Calculated properties

## YPt2Al3 (P-3m1), neutral N interstitial, 54-atom cell
r²SCAN results
DOS within ~0.4 eV of E<sub>F</sub>: 0.328 states/eV per atom

## Rh<sub>2</sub>LaB<sub>2</sub>N (I4/mmm), neutral V<sub>Rh</sub> center, 30-atom cell
r²SCAN results
DOS within ~0.4 eV of E<sub>F</sub>: 0.238 states/eV per atom

## La<sub>8</sub>GeP<sub>3</sub>Te<sub>4</sub> (R-3m), Br<sub>Te</sub> center (site 1 of 2), 1 in 8
r²SCAN-L results
DOS within ~0.4 eV of E<sub>F</sub>: 0.420 states/eV per atom

## Sc<sub>6</sub>Sb<sub>3</sub>AsSe<sub>2</sub> (C2/m), neutral Se<sub>Sc</sub> center (site 1 of 2), 36-atom cell
HSE results
DOS within ~0.4 eV of E<sub>F</sub>: 0.307 states/eV per atom

## SrRh6As4 (P-6m2), Si substituting for As (9-fold site), 1 in 12
r²SCAN results
DOS within ~0.4 eV of E<sub>F</sub>: 0.447 states/eV per atom

## NbCr2Se6 (C2/m), neutral B interstitial, 27-atom cell
DFT-LDA results
DOS within ~0.4 eV of E<sub>F</sub>: 0.469 states/eV per atom
degree of spin polarisation around E<sub>F</sub>: 42.56 %
total magnetization of the cell: 15.92 Bohr magnetons
largest single-site spin moment (m<sub>max</sub>): 2.942 Bohr magnetons

## La<sub>4</sub>Te<sub>7</sub> (Cmm2), Br<sub>Te</sub> center (5-fold site), 1 in 21
BEEF-vdW results
DOS within ~0.4 eV of E<sub>F</sub>: 0.237 states/eV per atom

## GaTi<sub>2</sub>C MAX phase (P6<sub>3</sub>/mmc), Ru<sub>Ti</sub> center, 1 in 16
HSE results
DOS within ~0.4 eV of E<sub>F</sub>: 0.321 states/eV per atom

## Ti<sub>4</sub>O<sub>5</sub> (I4/m)
GFN1-xTB (tight binding) results
DOS within ~0.4 eV of E<sub>F</sub>: 2.132 states/eV per atom

## AgRuY<sub>2</sub>C (P4/mmm), Zr<sub>Y</sub> center, 1 in 12
HSE03 results
DOS within ~0.4 eV of E<sub>F</sub>: 0.381 states/eV per atom

## LaScPd10Ge4 (C2/m)
optB88-vdW results
DOS within ~0.4 eV of E<sub>F</sub>: 0.477 states/eV per atom

## Zr<sub>2</sub>O (P-31m)
GGA-PBEsol results
DOS within ~0.4 eV of E<sub>F</sub>: 0.530 states/eV per atom